DFT results

At the ωB97X-D3(BJ) level, gaseous WCl4(NH2) (name: amidotetrachlorotungsten) shows a largest Cl-W-N angle of 115 degrees.

According to ωB97X-D3(BJ), gaseous WCl5(NH2)⁺ (doublet, cation of: amidopentachlorotungsten) has a largest Cl-W-N angle of 180 degrees.